Computed values

We ran MACE-MPA-0+D3(BJ) (machine-learned potential) on tetragonal SrZrO3 (I4/mcm) and found that its formation energy per atom is -3.48 eV per atom. Experimentally, SrZrO3 (Pnma) has a formation enthalpy of -1767.3 kJ/mol (298 K).